Simulation summary

Task: estimate the r2SCAN result for Ti10GaSb5 (I422).
Answer: shear modulus 63.9 GPa, Young's modulus 164 GPa, Poisson ratio 0.28, density 6.64 g/cm³, hydrostatic bulk modulus 124 GPa and universal anisotropy index 0.31